compound & space group & method & formation energy [eV per atom] & measured \\
\hline
RbInAl2Te4 & I422 & r2SCAN+rVV10 & -0.70 & - \\
AuBaGe & P63/mmc & r2SCAN+rVV10 & -0.71 & - \\
In2KP2 & P2/m & r2SCAN & -0.38 & - \\
NiLa2GeP & P63/mmc & r2SCAN & -1.16 & - \\
KYNi3As3O & P4/mmm & r2SCAN & -1.14 & - \\
LaNbO4 & Cmc21 & r2SCAN & -3.39 & - \\
CdAs2 & Pna21 & r2SCAN+D4 & -0.13 & CdAs2 (I4122): formation enthalpy = -18 kJ/mol, or -0.0622 eV/atom \\
Pb3Ba4 & I-43d & r2SCAN+rVV10 & -0.60 & - \\
GaB2F7 & Cm & r2SCAN+rVV10 & -2.79 & - \\
PtCaP & I41md & PBEsol & -1.16 & - \\
Ta4Sc2O2Se11 & C2/m & r2SCAN+rVV10 & -1.36 & - \\
Na2SbAsTe4 & P1 & r2SCAN & -0.47 & - \\